{"formula": "Cs2NpBr4F2", "sg": "C2/m, monoclinic", "xc": "r²SCAN+rVV10", "electron mass parallel to the b-axis [m0]": 3.6}
{"formula": "SrH2Br4", "sg": "I-42d", "xc": "r²SCAN+rVV10", "me* (∥ ab) [m0]": 1.2, "effective mass of electrons along the crystallographic c axis [m0]": 1.6}
{"formula": "TaNbO4", "sg": "C2/m, monoclinic", "xc": "DFT (r2SCAN)", "electron mass parallel to the b-axis [m0]": 0.92, "electron effective mass along [10−1] [m0]": 1.1, "electron m* at 22° relative to the a–b plane normal [m0]": 3.6}
{"formula": "NaLuPo2", "sg": "R-3m, rhombohedral", "xc": "r²SCAN+rVV10", "me* (∥ ab) [m0]": 0.37, "effective mass of electrons along the crystallographic c axis [m0]": 0.80}
{"formula": "C18H10Br2N2O2S", "sg": "C2/c, monoclinic", "xc": "r²SCAN+rVV10", "electron effective mass me* at 8° from c [m0]": 3.5, "electron effective mass m* along a direction tilted 8° from the reciprocal axis a* [m0]": 6.6, "electron mass parallel to the b-axis [m0]": 27}
{"formula": "CsAgB2Cl8", "sg": "P-3, trigonal", "xc": "r²SCAN+rVV10", "me* (∥ ab) [m0]": 1.2, "effective mass of electrons along the crystallographic c axis [m0]": 0.94}
{"formula": "Rb3Sc(AsO4)2", "sg": "P-3m1, trigonal", "xc": "DFT (r2SCAN)", "me* (∥ ab) [m0]": 0.54, "effective mass of electrons along the crystallographic c axis [m0]": 1.2}
{"formula": "TlCaIO6", "sg": "P-31c, trigonal", "xc": "DFT (r2SCAN)", "me* (∥ ab) [m0]": 0.39, "effective mass of electrons along the crystallographic c axis [m0]": 0.54}
{"formula": "La2(SeO4)3", "sg": "C2/c", "xc": "DFT (r2SCAN)", "effective mass of electrons along the crystallographic c axis [m0]": 1.3, "electron mass parallel to the b-axis [m0]": 1.3, "electron effective mass m* parallel to the reciprocal axis a* [m0]": 3.9}
{"formula": "CsLi2OsCl8", "sg": "P-1, triclinic", "xc": "r²SCAN+rVV10", "electron effective mass me* at 2° from c [m0]": 14}
{"formula": "CuScSnS3", "sg": "Cmcm, orthorhombic", "xc": "DFT (r2SCAN)", "electron m* (∥ a) [m0]": 0.49, "electron mass parallel to the b-axis [m0]": 0.66, "effective mass of electrons along the crystallographic c axis [m0]": 1.0}
{"formula": "CrO(PO4)", "sg": "P-1, triclinic", "xc": "r²SCAN+U+rVV10", "electron effective mass me* (8° off the b-axis) [m0]": 0.67, "conduction-band effective mass at 8° from the a axis [m0]": 3.2, "electron effective mass perpendicular to the ab plane [m0]": 44}
{"formula": "HgSiPH", "sg": "P3m1, trigonal", "xc": "r²SCAN+rVV10", "me* (∥ ab) [m0]": 0.18, "effective mass of electrons along the crystallographic c axis [m0]": 0.47}
{"formula": "Na3ZnH5", "sg": "I4/mcm", "xc": "DFT (r2SCAN)", "me* (∥ ab) [m0]": 1.2, "effective mass of electrons along the crystallographic c axis [m0]": 0.57}
{"formula": "AgGaP2Se6", "sg": "P-31c, trigonal", "xc": "r²SCAN+rVV10", "me* (∥ ab) [m0]": 0.21, "effective mass of electrons along the crystallographic c axis [m0]": 0.30}
{"formula": "LiBaScTe3", "sg": "Cmcm, orthorhombic", "xc": "r²SCAN+rVV10", "electron m* (∥ a) [m0]": 0.30, "electron mass parallel to the b-axis [m0]": 0.76, "effective mass of electrons along the crystallographic c axis [m0]": 0.96}